When C1 Si7 [P-4m2, #115] (+1.5% uniaxial strain along [110]) is calculated with DFT (r2SCAN), the mean ε_trans is -0.374 %.
When Ta5W3 [P4/mmm] (-1.6% uniaxial strain along [001]) is calculated with DFT (r2SCAN), the mean ε_trans is 0.598 %.
When Ir1 Mn4 Ta5 [P4/mmm, #123] (+2.4% uniaxial strain along [110]) is calculated with DFT (r2SCAN), the mean ε_trans is -0.817 %.
We ran DFT (PBEsol) on Al2 Co3 Fe1 [P4/mmm, #123] (-0.5% uniaxial strain along [001]) and found that its mean ε_trans is 0.167 %.
We ran DFT (r2SCAN) on Al5 Ni4 Ru1 [P4/mmm, #123] (+0.75% uniaxial strain along [001]) and found that its mean ε_trans is -0.276 %.
We ran hybrid DFT (HSE06) on 15R-ZnS [R3m] (+1.5% uniaxial strain along [0001]) and found that its mean ε_trans is -0.358 %.
When W2C [P-31m] (+0.8% uniaxial strain along [0001]) is calculated with DFT (r2SCAN), the mean ε_trans is -0.281 %.
We ran DFT (PBEsol) on lanthanum lutetium oxide [P3m1, #156] (-0.75% uniaxial strain along [11-20]) and found that its mean ε_trans is 0.383 %.
When VTe [Cmcm] (-1.2% uniaxial strain along [100]) is calculated with DFT (PBEsol), the mean ε_trans is 0.503 %.
We ran DFT (r2SCAN) on alpha-trizinc diphosphide (+2.4% uniaxial strain along [001]) and found that its mean ε_trans is -0.690 %.
We ran DFT (r2SCAN) on Hf2TlC [P63/mmc] (-1.5% uniaxial strain along [0001]) and found that its mean ε_trans is 0.302 %.
When Sn3PtS7Te [R3m] (+2% uniaxial strain along [0001]) is calculated with hybrid DFT (HSE06), the mean ε_trans is -0.488 %.